First-principles data

Compound  Space group  Method  Remark  Result
GeSi9C2  No. 6  DFT-LDA  doubtful: it includes the strain energy of another functional's geometry  heat of formation 0.17 eV per atom
scandium aluminum oxide Sc3AlO6  No. 146  DFT (PBE)  doubtful  electron band mass 2.67 mₑ